DFT results

Zn₂SnO₄ (P₄₁₂₂) with 6.25% Mo substitution for Zn (1.5×10²¹ cm⁻³), periodically repeated neutral dopants, site with 6 O neighbors, r2SCAN lattice constants of the pristine host, no SOC / r²SCAN (remark: not checked against measurements) / mean energy of the minority-spin Mo d level in the conduction band above the valence band edge: 4.79 eV / minority-spin Mo d resonant band minimum in the conduction band relative to the VBM: 4.23 eV / top of the minority-spin Mo d level in the conduction band above the valence band edge: 5.25 eV / electron filling of the minority-spin molybdenum d level within the conduction band: 0.0 % / fraction of the minority-spin Mo d conduction-band state localized on Mo: 63 %
MgZnO₂:Mo (space group Pmc2₁) with Mo substituting 6.25% of Mg, [Mo_Mg] = 1.3×10²¹ cm⁻³, ordered alloy, periodic array of neutral dopants, at the undoped r2SCAN lattice, site symmetry 1, no spin-orbit coupling / TASK on r2SCAN geometries (remark: not checked against measurements; another form is close in energy, and other methods may prefer it; its carriers are neither clearly free nor bound) / mean energy of the minority-spin Mo d level in the conduction band above the valence band edge: 6.80 eV / minority-spin Mo d resonant band minimum in the conduction band relative to the VBM: 6.24 eV / top of the minority-spin Mo d level in the conduction band above the valence band edge: 8.10 eV / electron filling of the minority-spin molybdenum d level within the conduction band: 0.0 % / fraction of the minority-spin Mo d conduction-band state localized on Mo: 55 %